First-principles data

r²SCAN predicts that a Zn atom (bonded to 4 O and 1 H; to 4 O without the defect; 1.77 Å from the defect) at interstitial H (charge -1; as H on metal; nearest metals Ga at 1.6 Å, Zn at 1.8 Å, Ga at 3.0 Å, Zn at 3.2 Å and Ga at 3.3 Å) in amorphous InGaZnO4 with a low mass density of 5.24 g cm⁻³ (remark: such values missed their lab check; a learned potential made the glass; usually not the lowest form at this charge) has a ⁶⁷Zn quadrupolar coupling constant C_Q of 28.7 MHz and an asymmetry parameter η of the electric field gradient tensor of 0.11.